Simulation summary

| crystal | space group | system | functional | remark | result | lab value |
|---|---|---|---|---|---|---|
| ordered Zn0.5Cd0.5Se | P-4m2 | - | MACE-MPA-0+D3(BJ) (machine-learned potential) | - | bulk modulus B0 25 GPa | - |
| CoPd2Ni | Pmm2 | - | RPBE | - | magnetic moment per atom 0.80 Bohr magnetons per atom | - |
| BaMg2Pb2 | P4/nmm | (100) surface, 7.4 Å thick film | PBEsol | - | surface energy γ 0.66 J m⁻² | - |
| sulvanite-type copper tantalum sulfide | - | - | PBEsol | - | static dielectric constant 6.7 | - |
| ScMnNi2P2 | Pmc2_1 | - | PBEsol | - | formation energy from the elements -0.91 eV per atom | - |
| CoMnP | Pnma | - | WC | - | N(E) within ~0.4 eV of EF 0.517 states/eV per atom; spin polarisation near the Fermi level -18.57 %; largest atomic spin magnetic moment 2.708 μ_B | - |
| ordered Hf0.5Ti0.5Si0.5Ge0.5Te4 | - | freestanding sheet | PET-MAD-S 1.6+D3(BJ) (machine-learned potential) | - | enthalpy of mixing from the two-dimensional end members HfTiGe2Te8 and HfTiSi2Te8 of the same structure type 2.115 meV atom⁻¹ | - |
| Mg3NiO4 | Pm-3m | - | HSE06 | not the ground state; doubtful | magnetic moment per atom 0.25 Bohr magnetons per atom | - |
| NiFe | P-6m2 | (11-20) surface, 8.8 Å thick film | vdW-DF-cx | doubtful: it includes the strain energy of another functional's geometry | surface energy γ 3.00 J m⁻² | - |
| NaHF2 | R-3m | Pt substituting for Na, 1 in 8 | MACE-MPA-0 (machine-learned potential) | - | substitution energy E_sub 6.97 eV | - |
| ordered AlSb0.75As0.25 | P-43m | neutral O_i, 32-atom cell, chemical potentials of the pure elements | PBEsol | - | formation enthalpy -1.94 eV | - |
| V12CdHgGe2 | Fm-3 | - | PET-OMAD-S (machine-learned potential) | - | bulk modulus B0 169 GPa | - |
| SnPbSi3Ge5 | Cm | - | WC | doubtful: it includes the strain energy of another functional's geometry | ΔE_mix vs. Cm Sn2Si3Ge5 and Cm Pb2Si3Ge5 1.494 meV atom⁻¹ | - |
| Rh | - | (110) film, about 13 Å thick | PBEsol | - | work function 4.79 eV | - |
| NbWSSe3 | P3m1 | neutral v_W, 24-atom host supercell | GFN1-xTB (tight binding) | - | N(E) within ~0.4 eV of EF 0.882 states/eV per atom | - |
| Ga4Al4N2As5P | Cm | - | PBE | - | volume 19.4 Å³/atom | - |
| WGeSi | P4/nmm | As_Si, substituted fraction x = 1/8 | PBEsol | - | substitution energy E_sub 1.05 eV | - |
| gallium nitride | - | thin film exposing the (110) face, about 8 Å thick, with boron in place of the outermost gallium | WC | - | E_vac − E_VBM 6.08 eV | - |
| wurtzite ZnSe | P63mc | (10-10) surface, 14.0 Å film | PBE | - | conduction band minimum below the vacuum level 4.14 eV | ZnSe (F-43m): electron affinity 4.09 eV (approximate value) |
| ordered NiGe0.125Si0.875 | Cm | Ag_Ni (site 4 of 6), 6.25% Ag substitution | PBEsol | - | N(E) within ~0.4 eV of EF 0.296 states/eV per atom | - |
| InGa5Te6 | Cm | freestanding sheet, 1 ML | HSE06 | - | conduction band minimum below the vacuum level 3.32 eV | - |
| TiTaAl4 | Amm2 | (010) surface, 5.8 Å film | LDA | - | mean NN distance 2.715 Å; slab thickness between the outermost nuclei 4.102 Å; minimum distance between any two atoms 2.651 Å | - |
| Mn3Sn | P6_3/mmc | (0001) surface, 8.5 Å thick film | PBE | - | work function 4.39 eV | - |
| Ti2PtZn | P4mm | (110) surface, 4.6 Å film | PBE | - | N(E) within ~0.2 eV of EF 1.017 states/eV per atom | - |